First-principles data

Q: What does r2SCAN on HSE06 geometries give for N on O's site next to Y on Hf's site in monoclinic HfO2 (space group P21/c) (charge -1, spin 1/2, on the O site with 4 Hf at a mean 2.20 Å, about C1 symmetry, nucleus: Y with 6 O at 2.14 to 2.32 Å and 1 N at 2.45 Å, part of the defect, 2.45 Å from the atom with the most spin) (remark: this charge is never the stable one)?
A: The net spin on the atom (in its Voronoi cell) is 0.032 electrons.

Q: What does r2SCAN+rVV10 give for the band of the rock of CH3 bonded to C (the highest in wavenumber of 3 such; 4 modes per cell) at the reacting site after the step O-H* + Mo(NtBu)2(NMe2)2 → O-Mo(NtBu)2(NMe2)* + HNMe2 on OH-terminated α-cristobalite SiO2(101) with 4.9 single Si-OH groups per nm² (1.6 nm² per periodic cell) (remark: such values missed their lab check in r2SCAN+rVV10; the product may have lower forms)?
A: The harmonic wavenumber (intensity-weighted mean) is 1040 cm-1 and the harmonic wavenumber with D in place of H is 828 cm-1.